Computed values

Task: estimate the PBE0-D3(BJ)/SMD//B3LYP-D4 result for the aqueous oxidation of the Si-Si bond of SiF-Si at a corner of a ten-atom cage cut from silicon and capped with H, as on a (111) face (a cluster model of silicon) by peracetic acid with HF (1 mol dm⁻³ preassociated etchant, 3 further water molecules treated explicitly, oxidation in more than one elementary step) (remark: this method missed its lab check; the change with temperature is unreliable).
Answer: log10 of the Eyring rate constant per bond (s⁻¹) at 80 °C and 1 M preassociated etchant -0.2

Task: estimate the r2SCAN ΔSCF on r2SCAN+rVV10 geometries result for a surface Zr atom (bonded to 6 O, and to N of the adsorbate; 1.6 Å below the adsorbate-free surface's top heavy atom) beside intact adsorbed 1,2,4-triazole on hydroxylated m-ZrO<sub>2</sub>(-111) slab with 4.5 bridge-bonded OH per nm² of surface (at a coverage of 0.75/nm²) (remark: its lab check passed, but had no case like this; its calibration, in a metal, may not carry over; less sure for a transition metal in a compound).
Answer: binding energy E<sub>b</sub> of the zirconium 3d5/2 level with respect to the vacuum level of the surface without adsorbates (calibrated to one measured line) 185.88 eV

Q: What does harmonic transition-state theory on RPBE//rev-vdW-DF2 give for Zr(CH<sub>3</sub>C(CH<sub>2</sub>)CH<sub>3</sub>)F<sub>3</sub>* → ZrF<sub>3</sub>* + CH<sub>3</sub>C(CH<sub>2</sub>)CH<sub>3</sub>* on the Al-terminated D0_23-ZrAl<sub>3</sub>(110) surface?
A: The log10 of the forward rate constant in s⁻¹ at 200 °C is -1.1, the log10 of the forward rate constant in s⁻¹ at 300 °C is 1.4, the log10 of the forward rate constant in s⁻¹ at 400 °C is 3.1 and the log₁₀(k_−1/s⁻¹), reverse step, per site with θ = 1 for each reacting adsorbate, T = 300 °C is 4.7.

Task: estimate the harmonic transition-state theory on optB88-vdW//rev-vdW-DF2 result for N2H4* → 2 NH2* on Cp-precovered Rh(111) (1.9 Cp/nm²) (1.57 nm² cell) (remark: the same calculation in rev-vdW-DF2 missed its lab check on clean surfaces' barriers; any barrier to entering the layer is left out).
Answer: log10(reaction probability per collision from the gas) at 300 °C, site blocking by the layer ignored 0.0